Computed values

r2SCAN+rVV10 predicts that a gain peak (mostly the Si-H stretch of SiH2 bonded to Cl and Si; the higher in wavenumber of 2 such) in the infrared difference spectrum (after less before, reacting groups only, field normal to the surface, 20 cm-1 line width) of the step SiH3Cl(g) → SiH2Cl* + H* (at the two atoms of one dimer (bare Si and bare Si)) on bare Si(001) slab with the (2×1) reconstruction (A_cell = 2.4 nm²) (remark: the product may have lower forms) has a harmonic vibrational frequency of 2224 cm⁻¹. DFT-HSE06 gives wurtzite Al0.83Sc0.17N doped with 8.33% In on the cation sites (relaxed lattice parameters and positions (zero stress), one Al36Sc8In4N48 SQS, no configurational averaging) a √(C_33^D/ρ) of 9.19 km s⁻¹. PBEsol on r2SCAN+rVV10 geometries predicts that a rutile cell of 8 TiO2 formula units with 2 Ti replaced with Y and 1 O atom removed (lowest arrangement found, (110) film clamped to the lattice of SnO2, space group Imm2, the ideal rutile cell's axes a ≤ b) (remark: this method missed its lab check; for one orientation of the dopants) has a high-frequency dielectric constant along a of 5.39, an electronic dielectric constant ε_∞ along b of 5.39 and a high-frequency dielectric constant along c of 5.94. ωB97M-V//ωB97X-D3(BJ) gives the gas-phase dissociation SiEt(NMe2)⁻ → SiEt + NMe2⁻ (remark: not checked against measurements; more diffuse functions might bind the anion more; the ion is at best metastable) a ΔE of dissociation at 0 K of 3.40 eV. DFT-r2SCAN predicts that an O vacancy with added 2 H near the interface of amorphous Al2O3 on amorphous InGaZnO4 (0.4 Å into the amorphous Al2O3 from interface 2) (remark: one site in one model; one charge is only metastable; the passivant doesn't stay bonded at the defect; includes a wider rearrangement of the stack; an unsure charge correction; the same calculation in HSE06 missed its lab check) has a +4/+2 CTL referenced to the VBM of amorphous InGaZnO4 of 1.92 eV. DFT-PBEsol gives Ba- and O-deficient BaTiO3 perovskite (1 V_Ba and 1 V_O in 8 formula units) (lowest-energy config. found, stress σ = 0) (remark: not checked against measurements) an energy relative to 0.875 perovskite BaTiO3 + 0.125 rutile TiO2 of 330.3 meV per formula unit. PBEsol ΔSCF on r2SCAN+rVV10 geometries predicts that a C atom (in C9H22N3, which has no bond to the surface; bonded to 3 H and N; one of 2 alike) of reacted N,N'-diisopropyl-N'',N''-dimethylguanidine (turned into C9H22N3 (with H from the slab, with no bond to the surface)) on α-cristobalite SiO2(101) slab with single (Q3) silanols at a coverage of 4.9 nm⁻² (adsorbed at a surface density of 0.61 × 10¹⁴ per cm²) (remark: not checked against measurements; other products may be lower) has a core-level C 1s binding-energy shift (relative to C bonded to 3 H and N in gaseous Hguan) of 0.31 eV. rev-vdW-DF2 predicts that 1/4 Nb4Cl16F4(s) → NbCl4F(g) (molecular crystal, space group P-1, Z = 1 in the primitive cell) (remark: this method missed its lab check on differences between like compounds) has a ΔZPE of sublimation of -2.2 kJ/mol. r2SCAN+rVV10 predicts that the reaction Mg* + 2 Cl* + 2 CH4(g) → Mg vacancy + Mg(CH3)2(g) + 2 HCl(g) at a top Mg atom (originally bonded to 5 Cl) on MgCl2(10-14) (1.56 nm² cell) (remark: this method missed its lab check on which materials etch) has an overall ΔE per removed atom of 8.07 eV. DFT-r2SCAN predicts that a pair made of a C-for-O substitution and H at an interstitial site in ordered Hf0.5Zr0.5O2 (Pc, monoclinic) (polar orthorhombic phase, Hf and Zr in alternate (001) planes, charge +3, at a 3-fold site of O, C1 symmetry, local vibrational mode: the 2nd highest of 5, a bend or wag of H across its bond to C) (remark: the structure may be metastable in r2SCAN) has a deuterium isotopic shift Δν in the harmonic approximation (D substituted for the defect H) of -368.6 cm⁻¹, a harmonic H/D frequency ratio with the defect's H replaced by D of 1.365 and a harmonic isotope shift ν(¹³C) − ν(¹²C) for substitution of the defect C atom of -1.1 cm⁻¹. r2SCAN-D4/SMD//B3LYP-D4 with 12 explicit outer waters predicts that the solution equilibrium [Ru(H2O)6]^3+ + C3H10N2 <=> [Ru(C3H10N2)(H2O)4]^3+ + 2 H2O with water as the solvent (ligand, in any protonation state: 1,3-diaminopropane) (remark: the same calculation in ωB97M-V/SMD missed its lab check; the method's mean absolute error on like measurements is 1.9 log units) has a base-10 logarithm of the binding constant K at 25 °C of 21.0. PBEsol ΔSCF on r2SCAN geometries gives a pair made of interstitial N and interstitial N in 2H-AlN (charge -2, atom: N with 1 N at 1.52 Å and 4 Al at 1.77 to 2.11 Å, part of the defect) (remark: such values missed their lab check) a ΔBE(N 1s) vs. defect-free bulk of -1.04 eV. r2SCAN on HSE06 geometries gives a substitutional N atom in diamond (C) (charge 0, spin 1/2, about C3v symmetry, nucleus: N with 3 C at 1.47 Å, part of the defect, 2.04 Å from the atom with the most spin) (remark: in a test radical the isotropic part was over 25% off the all-electron value) an isotropic hyperfine parameter A_iso of ¹⁴N of 81.7 MHz and a nitrogen-14 anisotropic hyperfine parameter (A∥ − a)/2 of 10.4 MHz. DFT-r2SCAN predicts that the 9 O atoms (those within 4 Å of the defect) at an O vacancy (charge 0; the missing O was bonded to 1 In, 1 Ga and 1 Zn; nearest metals In at 1.6 Å, Ga at 1.7 Å, Zn at 1.8 Å, In at 3.7 Å and Zn at 4.0 Å) in low-density amorphous InGaZnO4 (4.75 g/cm³) (remark: not checked against measurements; a learned potential made the glass) has a mean initial-state O 1s core-level shift (CLS) in binding energy vs. the same atoms without the defect of 0.00 eV. r2SCAN + Landauer transport gives interstitial H at the (112)[1-10] symmetric tilt grain boundary in C11b MoSi2 (4.89 solute atoms per nm²) (remark: this method missed its lab check on pure metals' clean boundaries; the functionals differ widely on the added resistance; may not be converged; sensitive to the cell, as the crystal has few channels) a change in specific resistance relative to the clean grain boundary of -2 fΩ m², an AR of 12.9 fΩ m², an electron reflection coefficient R (mean) of 62.6 % and a Landauer conductance per unit cross-sectional area of 0.04863 ×10¹⁵ S/m². B3LYP-D4/C-PCM predicts that the intermediate in the aqueous oxidation of the Si-Si bond of SiH(OH)-SiH2 in the ring SiH(OH)(SiH2)3 (a cluster model of amorphous silicon) by HO2⁻ (3 further explicit waters, etchant at 1 mol/L, multistep oxidation; at this point: adduct) has a distance between the central Si and the leaving Si of 2.568 Å. scalar-relativistic r2SCAN predicts that the Ar + Se system (two neutral atoms in free space) (lowest electronic state found, relative to the separated-atom limit) (remark: not checked against measurements) has a pair potential V(r) at r = 0.2 Å of 11288.1 eV, a pair potential V(r) at r = 0.25 Å of 6906.8 eV, a pair potential V(r) at r = 0.3 Å of 4481.1 eV, a pair potential V(r) at r = 0.35 Å of 3073.0 eV, a pair potential V(r) at r = 0.4 Å of 2209.7 eV and a pair potential V(r) at r = 0.45 Å of 1626.0 eV. optB88-vdW//r2SCAN+rVV10 gives MoCl5 adsorbed on amorphous Si3N4 with 4.3 F and 4.3 NH per nm² (1.16 nm² cell) (remark: not checked against measurements; one patch of a glass that a learned potential made; the slab has a lower form) a molecular adsorption energy (negative if bound) of -1.02 eV. r2SCAN with HSE06 band edges gives an As-for-Ga substitution in 3C-GaP an E(+2/+1) - E_VBM of 0.59 eV, an E_CBM - E(+2/+1) of 1.67 eV, an E(+1/0) - E_VBM of 1.09 eV, an E_CBM - E(+1/0) of 1.17 eV, an E(0/−1) - E_VBM of 2.11 eV and an E_CBM - E(0/−1) of 0.15 eV. DLPNO-CCSD(T)/CBS//B3LYP-D4 plus ωB97M-V/SMD solvation predicts that hydrolytic cleavage of the boron–oxygen bond of the B2O3 model compound B(OH)2-OB(OH)2 by H3O⁺ in aqueous acid (3 additional explicit water molecules, 1 M etchant, associative pathway, not the lowest path found) (remark: this method missed its lab check; probably too high, as the hydronium must stay beside the bond) has a free energy of activation ΔG_act (25 °C, max. rise from reactants or any prior minimum) of 77.8 kJ/mol. DFT-HSE06 gives C at an interstitial site in m-HfO2 (remark: a lower state may be missing; the host's gap may be too narrow; this method missed its lab check) an E(+4/+2) - E_VBM of 2.21 eV and an E_CBM - E(+4/+2) of 3.47 eV. rev-vdW-DF2//r2SCAN+rVV10 predicts that the reaction Cl(g) → Cl(surface) on Cl-covered Al(110) at a coverage of 17.8 Cl atoms/nm², starting from the clean surface (A = 0.90 nm² per surface cell) (remark: r2SCAN+rVV10 missed its lab check; a rebuilt layer, which a real surface needn't reach) has an integral reaction energy at this coverage, averaged from zero coverage of -3.62 eV. transition-state theory with Eckart tunneling on ωB97M-V//ωB97X-D3(BJ) gives the reaction of AlCl3 with SiH2Cl2 to form Al(SiHCl2)Cl2 and HCl in the gas phase (remark: not checked against measurements) a log10 k at 100 °C (high-pressure limit, k in cm³ molecule⁻¹ s⁻¹) of -38.7, a log10 k at 200 °C (high-pressure limit, k in cm³ molecule⁻¹ s⁻¹) of -33.5, a log10 k at 300 °C (high-pressure limit, k in cm³ molecule⁻¹ s⁻¹) of -30.2 and a log10 k at 400 °C (high-pressure limit, k in cm³ molecule⁻¹ s⁻¹) of -27.7. HSE06 on r2SCAN geometries gives the 3C polytype of SiC (F-43m) with nitrogen substituting for 3.12% of the silicon at a dopant density of 1.5×10²¹ cm⁻³ (regular array of uncharged dopant atoms, r2SCAN-optimized cell of the undoped host, site point group 3m, spin-orbit effects omitted) (remark: not checked against measurements) a dopant-induced shift of the lowest split conduction-band-edge level in the minority spin channel of 0.009 eV, a spectral weight of the lowest level of the split conduction band edge (minority spin) of 26 %, a shift of the second-lowest minority-spin CBM-derived level upon doping of 0.153 eV and a host CBM character of the second-lowest CBM-derived minority-spin level of 65 %. transition-state theory on rev-vdW-DF2//r2SCAN+rVV10 predicts that MoCl5 adsorbed on a full inhibitor layer of butyltrihydroxysilane (bound by Si(nBu)(OH)3 → SiC4H11O3* + ½ H2; 5.4 per nm²) on W (110), bare (at a gas pressure of 10 Pa, in a 1.48 nm² simulation cell) (remark: not checked against measurements; each molecule is taken to wait as the bound ion; the adsorbed precursor is ionized, so this holds only at about one per cell; with estimated vibrations) has a log10 of the equilibrium fractional coverage by the intact molecule at 400 °C, ignoring reactions of -2.0. ωB97M-V//r2SCAN+rVV10 predicts that SF6 adsorbed on the hydroxylated (0001) surface of α-Al2O3, with 15.3 bridging OH groups per nm² (intact molecule, surface coverage 0.73 nm^-2) (remark: not checked against measurements) has an adsorption energy, defined as E(adsorbate/surface) − E(surface) − E(free adsorbate) of -0.27 eV. r2SCAN ΔSCF on r2SCAN+rVV10 geometries gives a surface Al atom (bonded to 6 Ru and 4 Al, and to I and Hf of the adsorbate; 0.1 Å below the adsorbate-free surface's top heavy atom; one of 2 alike) beside intact adsorbed HfI4 on bare RuAl(110) (coverage 1.00 per nm²) (remark: its lab check passed, but had no case like this; partly dissociated, with a bond stretched by over 18%; its calibration, in a metal, may not carry over) an Al 2p3/2 BE (vs. E_F, one-point calibration to experiment) of 72.03 eV. RPBE ΔSCF on r2SCAN+rVV10 geometries gives a Si atom (in H3NSi3; bonded to H and N, and to 3 Ir of the surface) of reacted trisilylamine (split into H3NSi3 (on Ir) and 6 × H (on Ir)) on bare (111)-oriented iridium surface (adsorbed at a surface density of 0.98 × 10¹⁴ per cm²) (remark: its lab check passed, but had no case like this; other products may be lower) a Si 2p3/2 BE (vs. E_F, one-point calibration to experiment) of 100.19 eV. DFT (LDA) gives polar orthorhombic (Pca21) Hf0.5Zr0.5O2 with La on 12.5% of the cation sites and W on 6.25% of the cation sites (stress-free, one quasi-random Hf13Zr13La4W2O64 cell, single domain, axis 1 the long one and 3 along the polarization as counted from fluorite) (remark: not checked against measurements) an e33 of -1.84 C m⁻², an e31 of -0.90 C m⁻², an e32 of -0.72 C m⁻², an e15 of -0.06 C m⁻² and an e24 of 1.15 C m⁻². ωB97M-V//ωB97X-D3(BJ) predicts that the gas-phase dissociative ionization e⁻ + BHI → BH⁺ + I + 2 e⁻ (remark: not checked against measurements) has a thermodynamic energy threshold E_thr at 0 K of 12.40 eV. a mean-field microkinetic model on r2SCAN+rVV10//rev-vdW-DF2 (worse than guessing on published processes) gives Ru thermal ALD on Ru(0001) with Ru(PF3)5 as the precursor and O3 as the co-reactant (doses: 10 Pa for 2 s then 100 Pa for 10 s, with 5 s purges) (remark: this model missed its lab check; no growth of Ru, with solid RuO2 favoured; that may be false, as this functional puts deposition too far uphill) a net growth per cycle of ruthenium at a deposition temperature of 100 °C of 0.00 atoms/nm² and a net growth per cycle of ruthenium at a deposition temperature of 200 °C of 0.011 atoms/nm². B3LYP-D4/C-PCM gives the third transition state in the aqueous cleavage of the Ge-Ge bond of GeH(OH)2-GeH3 (a cluster model of germanium) by HF (3 further explicit waters, etchant at 1 mol/L, associative path; at this point: H transfer) a distance between the central Ge and the leaving Ge of 4.235 Å and an imaginary-mode frequency ν_i (magnitude) of 905 cm⁻¹.